{"compound": "OH-functionalized amorphous SiO2 at 4.1 OH/nm²", "system": "etch step (*O)2SiF2 + FNO(g) → (*O)SiF3 + *ONO (FNO breaking the Si-O back bond; once the site has reacted with 1 HF), at the Si that starts bonded to F at 1.57, F at 1.58, O at 1.60 and O at 1.61 Å, whose 1.61 Å bond breaks, 1.45 nm² cell", "method": "r2SCAN+rVV10", "remark": "one patch of a glass that a learned potential made; one site of one small amorphous model; the surface is metastable, as it has a lower form", "length of the newly formed Si–F bond in the product [angstrom]": 1.57, "length of the newly formed O–N bond in the product [angstrom]": 1.58}